When Ir(211) with adsorbed CHCHCHCHC is calculated with r²SCAN+rVV10//rev-vdW-DF2 (remark: the same calculation in rev-vdW-DF2 missed its lab check), the formation energy (against CH4(g) and H2(g)) is 4.17 eV.
We ran r²SCAN+rVV10 on free-standing HfO2(111) (cubic P-43m parent phase, thickness of 5 cation layers) (2 substitutional (NH)_O per 44 Å² of each surface) (remark: not checked against measurements; the film left that phase as it relaxed, and what it became depends on the search; sensitive to the arrangement of H) and found that its magnitude of the difference between its faces' vacuum levels is 1.94 eV.
When O_i defect in amorphous In-Ga-Zn oxide, cation ratio In:Ga:Zn = 1:4:1 (at a site where it rests at charge 0 as a peroxide ion, with O bonded to Zn at 1.96 Å, Ga at 2.08 Å, and O bonded to Ga at 1.88 Å, Zn at 2.08 Å) is calculated with DD-PBE0 (remark: a learned potential made the glass; not checked against measurements, and a related check on crystals missed; a single hole may be bound too weakly; one site in one model), the transition level below conduction band (0/-1) is 0.99 eV, the transition level below conduction band (-1/-2) is 1.60 eV, the transition level above valence band (0/-1) is 3.18 eV and the transition level above valence band (-1/-2) is 2.56 eV.
We ran r²SCAN on r²SCAN+rVV10 geometries on a surface Mo atom (bonded to O and 10 Mo, and to C of the adsorbate; 1.1 Å below the adsorbate-free surface's top heavy atom) beside intact adsorbed butanal on Mo(110) surface with a 1/2 ML (2×1) oxygen overlayer in threefold sites (θ = 0.89 nm⁻²) and found that its Bader charge of Mo (ground state) is 0.49 e and its Bader charge of Mo (with the core hole, counting its charge) is 0.05 e.
We ran LDA on r²SCAN+rVV10 geometries on a free-standing α-Al2O3(10-10) thin film (corundum, R-3c, 12 cation layers) (O exchanged for NH on both surfaces at 3 per 62 Å² each, indexed to lattice parameters 4.8, 4.8 and 13.0 Å) (remark: not checked against measurements) and found that its surface energy (mean of both faces, relative to the crystal and free NH3 and H2O at 0 K) is 2.95 J/m2, its energy relative to the bulk α (corundum, R-3c) phase and free NH3 and H2O at 0 K is 472.1 meV per cation and its energy change from the bare film (per O replaced by NH, taking up NH3 and giving off H2O, negative if favorable) is 0.449 eV.
We ran ωB97X-D3(BJ) on gaseous Ga(OH)3 (name: trihydroxogallium) and found that its zero-point energy is 1.118 eV, its lowest harmonic wavenumber is 174 cm-1 and its highest harmonic wavenumber is 3906 cm-1.
When the gas-phase dissociative electron attachment e⁻ + SnOF → SnF + O⁻ is calculated with ωB97M-V//ωB97X-D3(BJ) (remark: not checked against measurements), the thermochemical threshold energy at 0 K is 1.96 eV.
We ran PBEsol ΔSCF on r²SCAN+rVV10 geometries on a surface O atom (bonded to Ga, Zn and In, and to Hf of the adsorbate; 1.7 Å below the adsorbate-free surface's top heavy atom) beside intact adsorbed HfCl4 on pristine am-InGaZnO4 surface (θ = 0.86 nm⁻²) (remark: its lab check passed, but had no case like this; one small patch, and a learned potential made the glass) and found that its core-level O 1s binding energy (from the vacuum level of the adsorbate-free surface, calibrated to one measured line) is 536.52 eV and its core-level O 1s binding-energy shift (relative to the substrate's own line) is 0.43 eV.